Computed values

Calculations on GeO2 (I41/amd) with HSE06 (remark: doubtful: it includes the strain energy of another functional's geometry) yield an energy relative to the P21/c phase of 47.77 meV/atom. With mBEEF, we obtain for rhombohedral Al4AsBiSb2 (R3m) an average volume per atom of 28 Å³ per atom. Calculations on tetragonal AuHfPdPt (I-4m2) with PET-OMAD-S (machine-learned potential) yield an average volume per atom of 16 Å³ per atom. With PET-OMat-S (machine-learned potential), we obtain for ReFeCo (P3m1) (remark: without LO-TO splitting) a highest optical phonon frequency at Γ of 265 cm^-1. Calculations on SOCl2 (P21/m) with HSE03 yield a theoretical band gap of 4.3 eV. With PBEsol, we obtain for orthorhombic ordered Ge0.25Si0.75 (Cmcm) a v_t (polycrystal) of 4.338 km/s and a Debye characteristic temperature from elastic data of 521.1 K. Calculations on tetragonal LuMo5 (P4/mmm) with PBEsol yield a compression modulus of 194 GPa. Calculations on trigonal VW2 (P-3m1) with r2SCAN yield a phonon-limited basal-plane resistivity at room temperature of 4.994 μΩ·cm, a ρ_c (phonon-limited, 300 K) of 4.366 μΩ·cm, an electron-phonon mass enhancement parameter λ of 0.189 and an electronic MFP λ_e (T = 300 K) of 19.77 nm.